Computed values

According to r2SCAN+rVV10, the reaction AsH3(g) → AsH2* + H* (dissociative adsorption; AsH2 goes to the Si atom and H to the Ge atom) at two neighbouring rebonded atoms at a step's foot (bare Si and bare Ge) on otherwise H-saturated Si(001)(2×1) containing rebonded SB steps (4.73 nm² surface cell) has a formed As-Si bond length in the final state (FS) of 2.38 Å and a formed H-Ge bond length in the final state (FS) of 1.54 Å.